Simulation summary

near-interface P_In in an Al$_2$O$_3$/InP(001) stack with an In-terminated InP surface, InP side of interface 1 (upper cation-terminated (001) face, against Al$_2$O$_3$), 0.4 Å deep, coordinated by 3 O + 2 P
functional: hybrid DFT (HSE06)
remark: one site in one model; one charge is only metastable; a charge may be bound only by the small cell; this method missed its lab check
E(0/-1) − E$_V$, with E$_V$ of InP: 2.00 eV
E$_{CBM}$(InP) − ε(0/-1): -0.68 eV
(0/-1) charge transition level above the a-Al$_2$O$_3$ VBM: 3.72 eV
E$_C$ − E$_t$ (0/-1, a-Al$_2$O$_3$): 1.72 eV
E(0/-2) − E$_V$, with E$_V$ of InP: 1.76 eV
E$_{CBM}$(InP) − ε(0/-2): -0.44 eV